First-principles data

Calculations on wurtzite InN (P63mc) with r²SCAN yield a calculated density of 6.83 g cm⁻³, an energy above the convex hull of competing phases of -70 meV per atom and a density of states at the Fermi energy of 0.00 per eV per atom. Experiment gives InN (P63mc) a density of 6.81 g/cm³ (298 K).
Calculations on LiSbSe2 (P-3m1, trigonal) with HSEsol yield a theoretical energy band gap of 1.0 eV.
With HSE06, we obtain for BaSrTeF2 (P4/nmm) a theoretical energy band gap of 3.1 eV.
With r2SCAN+D4, we obtain for bismuth iridium sulfide (BiIrS) (P2_13, cubic) a ΔE_f of -0.4 eV/atom.
Calculations on K4Al6O11 (R3) with r²SCAN yield a ΔE_f of -2.9 eV/atom.
Calculations on gadolinium bismuth oxide (Gd2BiO2) (I4/mmm, tetragonal) with r²SCAN yield a ΔE_f of -2.9 eV/atom.
With r²SCAN, we obtain for NiVN (P3m1) an average volume per atom of 10 Å3/atom.
With a study of an altermagnet's splitting in HSE06 (with r2SCAN's k-mesh correction), we obtain for manganese ruthenium oxide (MnRuO4) (I4_1md, tetragonal) an average altermagnetic splitting ⟨ΔE⟩ from HSE06 of 0.123 eV.
With PBE, we obtain for aluminum metaborate (I2_12_12_1, orthorhombic) an average volume per atom of 19 Å3/atom.
With r²SCAN, we obtain for Ba3MgON2 (P4/mmm, tetragonal) a ΔE_f of -1.1 eV/atom.
Calculations on sodium protactinium selenide (Na3PaSe4) (I-43m, cubic) with r2SCAN+rVV10 yield a magnetization M of 0.0 Bohr magnetons per atom.
Calculations on iron technetium oxide (Fe3TcO6) (P1, triclinic) with r2SCAN+U yield a theoretical direct gap E_g^dir of 1.35 eV.